Computed values

Compound  Space group  Functional  Permittivity at 633 nm (ε1)  Permittivity at 633 nm (ε2)
CaAuGe  Pnma  r²SCAN  7.8  14
Zr3IrAl3Si2  P-62m  r²SCAN  4.4  28
La2Pd3CuGa4  P-4m2  r²SCAN  -11  14
Ti4ON  I41md  r²SCAN  2.8  21
LaNiGa2Al4  P4/mmm  r²SCAN  4.0  20
PdPt4S8  R-3m  r²SCAN  7.9  11
NiRhTe4  C2/m  r2SCAN+rVV10  -5.3  22
Ni3PtSi4  P21/m  r²SCAN  6.4  18